Calculated properties

Calculations on the Ge–H oxidation reaction of GeH(GeH3)F-H (a model cluster for germanium) with the HO2⁻ ion in aqueous solution (multistep oxidation in 1 M etchant with 3 extra explicit solvent waters) with r2SCAN-D4/SMD//B3LYP-D4 (remark: this method missed its lab check; ωB97M-V's barriers for Ge and SiGe are far above those from measured etch rates) yield an activation free energy at 25 °C (largest rise from the reactants or any earlier minimum) of 67.9 kJ mol⁻¹ and a log10(k_Eyring/s⁻¹) per bond at 25 °C with 1 mol/L etchant of 0.9. Calculations on an Ir interstitial defect (Ir_i) in low quartz (silica) (charge +1, spin 1, about C2 symmetry, nucleus: O with 2 Si at 1.66 to 1.67 Å and 1 Ir at 2.08 Å, 2.08 Å from the atom with the most spin, mean of 2 alike) with r2SCAN on HSE06 geometries (remark: in a test radical the isotropic part was over 25% off the all-electron value) yield a ¹⁷O isotropic hyperfine coupling constant of -0.20 MHz and an electron–nuclear dipolar coupling constant T for ¹⁷O (A∥ = A_iso + 2T) of -0.80 MHz. Calculations on H interstitial near the Si(001) interface with Si3N4 (depth 0.5 Å in Si (interface 1), bonded to 1 N in charge state +1 and to 1 Si in charge state -1) with HSE06 (remark: one site in one model; the H stays a proton, with its electrons on the stack's own atoms; this method missed its lab check) yield an isotropic HFCC (29Si) of the atom with the largest spin population, charge state 0 of -305.0 MHz. With transition-state theory on rev-vdW-DF2//r2SCAN+rVV10, we obtain for the reaction Hf(NEtMe)4 → C12H31HfN4* + H* (by C-H scission; Hf(NEtMe)4 = tetrakis(ethylmethylamido)hafnium) at a full inhibitor layer of acetic acid (bound by AcOH → C2H3O2* + ½ H2; 7.6 per nm²), less one molecule per cell, on clean ruthenium (0001) surface (1.57 nm² surface unit cell, gas-phase pressure of 10 Pa) (remark: not checked against measurements; with estimated vibrations) an Arrhenius parameter Ea for the rate constant from the adsorbed state at 250 °C of 1.07 eV, a log10 of the first-order rate constant for reaction of the adsorbed species, in s⁻¹, at 250 °C of -0.5, a log10(k_rev/s⁻¹) at 250 °C of 12.1 and a log10 of the probability of reaction per gas-surface collision at 250 °C of -16.3. With ωB97M-V//ωB97X-D3(BJ), we obtain for the gas-phase dissociation GeFCl2⁻ → GeCl2 + F⁻ (remark: not checked against measurements) a dissociation energy D_0 of 3.64 eV. With r2SCAN, we obtain for a Σ = 17 [1-10] symmetrical tilt boundary on the (334) plane of b.c.c. Fe (remark: not checked against measurements) a work of separation of the perfect crystal along the grain boundary planes of 5.39 J/m^2. Calculations on gaseous ZnMe(OMe) (name: methoxo(methyl)zinc) with B2GP-PLYP-D3(BJ)//ωB97X-D3(BJ) (remark: not checked against measurements; the ion is at best metastable) yield an adiabatic electron affinity (EA_a) of -0.18 eV and a vertical detachment energy of the anion of 0.62 eV. With r2SCAN, we obtain for interstitial H in a non-crystalline In-Ga-Zn mixed oxide (In:Ga:Zn = 2:1:1 by moles of metal) (in charge state +1, bonded as H–O(Zn)(In)2 with O–Zn 2.10 Å and O–In 2.21, 2.28 Å, next O 1.59 Å from H) (remark: a learned potential made the glass; this method's wavenumbers just missed their lab check) a harmonic O-H stretching frequency of 2879 cm^-1, an oxygen–hydrogen bond length of 1.007 Å and a Bader charge on H of 0.63 e. Calculations on La2Ru3Ge5 (space group Ibam) (at the r2SCAN equilibrium geometry, lattice constants ordered c < a < b) with PBEsol + Boltzmann transport with a constant mean free path (remark: the same calculation in r2SCAN missed its lab check; so anisotropic that a polycrystal's value can lie far from the mean) yield a 295 K ordinary Hall coeff. (low field, B along a, − for electrons, + for holes) of 3.76 ×10⁻¹⁰ m³/C, a weak-field ordinary Hall coefficient at 295 K with the magnetic field along the b axis of 53.0 ×10⁻¹⁰ m³/C, a 295 K low-field ordinary Hall coefficient (B along c, electrons negative, holes positive) of -0.638 ×10⁻¹⁰ m³/C and a direction-averaged ordinary low-field Hall coefficient RH at 295 K (negative for electrons) of 18.7 ×10⁻¹⁰ m³/C. Calculations on gaseous PtCl(CO)2⁻ (anion of: dicarbonylchloroplatinum) with ωB97M-V//ωB97X-D3(BJ) yield a multiplicity of the electronic ground state of 1. With RPBE//rev-vdW-DF2, we obtain for the elementary step SiHI2* + * → SiI2* + H* on TaSi2(10-12) with Si termination a reaction barrier measured from the adsorbed reactant of 0.21 eV. With PBEsol on rescaled r2SCAN geometries, we obtain for O bound to a monovacancy in molybdenum (space group Im-3m) (remark: not checked against measurements) a log10 of the vacancy concentration per host atom required to trap 50% of the O at 100 °C of -35.9, a log10 of the vacancy concentration per host atom required to trap 50% of the O at 400 °C of -19.6 and a log10 of the vacancy concentration per host atom required to trap 50% of the O at 800 °C of -12.0.